Crystal & System & Theory & Remark & Result \\
\hline
rearranged amorphous HfO$_{2}$ with F & recoil ejection of HfF from the surface, Hf at z$_{top}$ − 3.49 Å (z$_{top}$ = highest atom), HfF kicked as one unit along the outward normal with its shared ligands, bonded to the surface via 4 Hf-O, 2 Hf-F and 1 F-Hf, A = 1.19 nm², T = 0 K & r²SCAN molecular dynamics & not checked against measurements; may be off, as the trajectory didn't conserve energy well; it probably has to squeeze past another atom; a weaker kick sends it skimming sideways, and might free it in the end; a learned potential made the glass; the threshold for a recoil of one of its atoms alone could be quite different & minimum recoil energy for the Hf to leave as HfF$_{3}$O 25.2 eV \\
reconstructed a-InGaZnO$_{4}$ surface with OH & recoil ejection of Zn from the surface, zinc at a depth of 1.66 Å from the slab's highest atom, attached through 4 Zn–O bonds, recoiling perpendicularly outward, 0 K, 1.16 nm² cell & r²SCAN molecular dynamics & not checked against measurements; may be off, as the trajectory didn't conserve energy well; it passes close to another atom; a learned potential made the glass & minimum recoil energy for the Zn to leave as ZnO(OH) 14.6 eV \\